First-principles data

When the reaction RuO4 → RuO4 (which only trades O with the surface, and is left with no bond to it) on amorphous SiO<sub>2</sub> slab terminated by 4.1 F per nm² (1.45 nm² cell, gas at 10 Pa) is calculated with transition-state theory on ωB97M-V//r2SCAN+rVV10 (remark: r2SCAN+rVV10 missed its lab check on sticking probabilities; its electronic state is in doubt; one patch of a glass that a learned potential made; the slab has a lower form; with estimated vibrations), the Arrhenius activation energy E<sub>a</sub> with the adsorbed state as initial state, T = 250 °C is 2.45 eV, the log10[k(250 °C)/s⁻¹] for the adsorbed precursor state reacting is -12.5 and the log10 of the reactive sticking coefficient at 250 °C is -23.9. We ran transition-state theory on ωB97M-V//r2SCAN+rVV10 on the reaction N-H* + Ru(EtCp)2 → N-Ru(EtCp)* + EtCpH (Ru(EtCp)2 = bis(ethylcyclopentadienyl)ruthenium) at a full inhibitor layer of butanoic acid (bound by nPrCOOH + NH2* → C4H7O2* + NH3; 4.3 per nm²), less one molecule per cell, on amorphous Si<sub>3</sub>N<sub>4</sub>, surface groups: 4.3 NH<sub>2</sub>/nm² + 4.3 NH/nm² (1.16 nm² cell, gas at 10 Pa) (remark: not checked against measurements; an unconfirmed saddle; its edge-sharing tetrahedra may be unusually reactive; one patch of a glass that a learned potential made; the slab has a lower form; with estimated vibrations) and found that its Arrhenius activation energy E<sub>a</sub> with the adsorbed state as initial state, T = 250 °C is 4.16 eV, its log10[k(250 °C)/s⁻¹] for the adsorbed precursor state reacting is -27.1, its lg(k<sub>rev</sub>/s⁻¹), T = 250 °C is 0.4 and its log10 of the reactive sticking coefficient at 250 °C is -37.5. We ran transition-state theory on r2SCAN+rVV10 on the reaction Ru(dmbd)(CO)3 → Ru(dmbd)(CO)2* + CO* (Ru(dmbd)(CO)3 = tricarbonyl(2,3-dimethylbutadiene)ruthenium) on Ru(0001), with a quarter layer of O in hcp hollows (2×2) (1.01 nm² cell, gas at 10 Pa) (remark: this method missed its lab check on sticking probabilities) and found that its Arrhenius activation energy E<sub>a</sub> with the adsorbed state as initial state, T = 250 °C is 0.51 eV, its log10(ν / s⁻¹) of the reaction out of the adsorbed state at 250 °C is 13.1, its log10[k(250 °C)/s⁻¹] for the adsorbed precursor state reacting is 8.2, its lg(k<sub>rev</sub>/s⁻¹), T = 250 °C is 6.7 and its log10(r<sub>fwd</sub> / s⁻¹) per site at 250 °C, reverse reaction neglected is 4.1. When the reaction O-H* + AlMe3 → O-AlMe2* + CH4 (AlMe3 = trimethylaluminium) on a-Al<sub>2</sub>O<sub>3</sub> (7.2 OH/nm²) (1.11 nm² cell, gas at 10 Pa) is calculated with transition-state theory on rev-vdW-DF2//r2SCAN+rVV10 (remark: this method missed its lab check on sticking probabilities; a lower path may exist; includes a surface proton's move; one patch of a glass that a learned potential made; the slab has a lower form), the Arrhenius activation energy E<sub>a</sub> with the adsorbed state as initial state, T = 250 °C is 0.17 eV and the log10[k(250 °C)/s⁻¹] for the adsorbed precursor state reacting is 11.1. We ran transition-state theory on r2SCAN+rVV10 on the reaction HfCl4 → HfCl3* + Cl* at a full inhibitor layer of benzenethiol (bound by PhSH → C6H5* + S* + ½ H2; 2.0 per nm²) on bare W(110) (1.48 nm² cell, gas at 10 Pa) (remark: not checked against measurements; with estimated vibrations) and found that its Arrhenius activation energy E<sub>a</sub> with the adsorbed state as initial state, T = 250 °C is 0.18 eV, its log10(ν / s⁻¹) of the reaction out of the adsorbed state at 250 °C is 13.1, its log10[k(250 °C)/s⁻¹] for the adsorbed precursor state reacting is 11.3, its lg(k<sub>rev</sub>/s⁻¹), T = 250 °C is 11.5 and its log10(r<sub>fwd</sub> / s⁻¹) per site at 250 °C, reverse reaction neglected is 4.1.